Simulation summary

1. ordered TiSnTe1.5S0.5Se2 (space group #1): SevenNet-l3i5 (machine-learned potential) (remark: without LO-TO splitting) highest-frequency Γ mode without LO–TO splitting 394 1/cm
2. Li2CdThTe4 (space group P2/m): r2SCAN lowest q = 0 optical phonon frequency ν_opt (minus sign if imaginary) 30.60 1/cm, average high-frequency dielectric constant 8.362, isotropically averaged refractive index n(λ → ∞) 2.892
3. SnLu2MgO6 (space group #148): OFR2 CBM effective mass 0.37 m₀
4. Zn6CuFe (space group #123): PBEsol+DMFT (remark: not the ground state) long-time d-shell moment in the paramagnet (maximum over sites) 1.629 μ_B, largest instantaneous d-shell magnetic moment 2.080 μ_B, quasiparticle mass enhancement factor m*/m_b 5.364
5. ordered InTe0.5Se0.5 (space group #46): PET-OMAD-S (machine-learned potential) maximum phonon frequency at Γ (simulation cell) 210.9 1/cm
6. ZnSiSb2 (space group I-42d), +1% biaxial strain in the (100) plane: PBEsol strain energy 1.449 meV per atom, half-trace of the in-plane stress tensor (compression negative) 0.848 GPa
7. Nb3Zr3N4 (space group #155): SG4 mean atomic volume 13 A^3/atom
8. ordered Ba0.5Sr2.5OS2 (space group #8): HSE06 mean atomic volume 25 A^3/atom
9. silicon(IV) selenide (space group #72): DD-PBE0 computed VBM–CBM gap 3.5 eV; vs lab value: SiSe2 (phase not stated): band gap = 2.4 eV
10. ordered GeS0.25Se0.5Te0.25 (space group #65): r2SCAN formation enthalpy -0.1 eV atom⁻¹
11. InYSSe (space group #160): SevenNet-0 (machine-learned potential) mean atomic volume 28 A^3/atom
12. cubic indium mononitride: PBEsol bulk modulus 135 GPa; vs lab value: InN (wurtzite, P63mc): bulk modulus = 139 GPa (from measured elastic constants)
13. Mg6ZnO7 (space group I4/mmm): PBEsol stiffness matrix element C13 101.2 GPa, stiffness matrix element C33 293.4 GPa, stiffness matrix element C44 134.3 GPa, ν_H 0.212, polycrystalline longitudinal elastic wave velocity v_l 8.873 km s⁻¹, isotropic aggregate V_S 5.364 km s⁻¹
14. Ga3Ca2 (space group #71), keeping the Ca2Al3 lattice: r2SCAN electronic DOS in a window of about ±0.2 eV centered on the Fermi energy 0.525 states/eV per atom, direction-averaged Drude plasma frequency 5.470 eV, bulk resistivity × MFP, directional mean 13.46 10⁻¹⁶ Ω m²
15. CuRh2Hf3 (space group #123): OFR2 mean atomic volume 17 A^3/atom
16. GaBrCl2 (space group #1): PET-OMAD-S+D3(BJ) (machine-learned potential) (remark: without LO-TO splitting) highest-frequency Γ mode without LO–TO splitting 299 1/cm